Q: What does r2SCAN+SOC give for silver hexafluorogermanate [P2_1/c]?
A: The valence spin splitting is 0.00 meV, the valence spin splitting coefficient α is 0.00 eV Å, the conduction spin splitting is 0.00 meV and the conduction spin splitting coefficient α is 0.00 eV Å.

Task: estimate the r2SCAN result for K2SrNb6Cl18 [R-3].
Answer: hole mass (in the ab plane) 20 m_e and hole mass (along c) 8.9 m_e

Task: estimate the r2SCAN result for Sc4HfCo5 [P4/mmm].
Answer: volume 15.6 Å³ per atom

Task: estimate the r2SCAN result for HfZr5N5 [C2/m].
Answer: unscreened plasma energy of free electrons 4.23 eV, least unscreened plasma energy over polarisations 3.33 eV, lowest plasmon 16.01 eV, plasmonic quality −ε1/ε2 at 633 nm 0.53, sunlight absorbed by an opaque piece 36 % and daylight through a 10 nm film 28 %